Calculated properties

Formula, Space group, System, Method, Result
Ta6Pt7, R-3m, -, DFT (r2SCAN), heat of formation -0.47 eV per atom
Ga2AlAs3, Cmc21, -, MACE-MPA-0+D3(BJ) (machine-learned potential), atomic volume 22.9 A^3/atom
Nb3Ni4, I4/mmm, (110) plane strained biaxially by -1.5%, DFT (r2SCAN), lattice strain Δd/d0 of the (110) planes 1.359 %
Nb7Cu, I4/mmm, -, PET-OMat-S (machine-learned potential), atomic volume 17.7 A^3/atom